Simulation summary

diffusion Monte Carlo on cohesion (with LDA's fixed nodes) predicts that KBaBr3 (R-3) has a diffusion Monte Carlo cohesive energy of 3.69 eV atom⁻¹.

HSE06 hybrid DFT gives tetragonal Al₂SiTe (I4̄2d) a magnetization M of 0.00 Bohr magnetons per atom.

r2SCAN+U gives orthorhombic Cu₃ScO₆ (Cmmm) a shear modulus of elasticity of 79 GPa and an elastic modulus of 208 GPa.

AMSET (on r2SCAN's bands) predicts that orthorhombic CuTaS₃ (Pnma) has a μ_n in the cell of 19.0 cm²/(V s) and a μ_p in the cell of 16.7 cm²/(V s).

r2SCAN meta-GGA gives monoclinic Li₆Sn₂O₇ (C2/c) a ρ of 4.34 g/cc, an energy above the convex hull of competing phases of 3 meV per atom and an E_coh of 4.42 eV atom⁻¹.

r2SCAN+rVV10 gives a (130)-oriented orthorhombic PZT 20/80 surface (Cmm2) a surface energy per unit area of 1.18 J m⁻².

r2SCAN meta-GGA predicts that orthorhombic ZrCuAl (Imma) has a formation energy per atom of -0.46 eV atom⁻¹.

r2SCAN meta-GGA predicts that a (110)-oriented half-Heusler MgNiSb surface (without spin polarization) has an electron work function of 4.26 eV.